DFT results

Calculations on the reaction Ru(EtCp)(dmpd)* + O* → Ru(EtCp)* + CH3C(CH2)CHC(CH3)CH2O* on Ru(0001) precovered with 5.0 O per nm² (1.59 nm² cell, dmpd: 2,4-dimethylpentadienyl) with rev-vdW-DF2 (remark: this method missed its lab check on clean surfaces' barriers; the path may rise further; only an estimate, as no saddle converged) yield an activation barrier from the separately adsorbed reactants of 2.79 eV.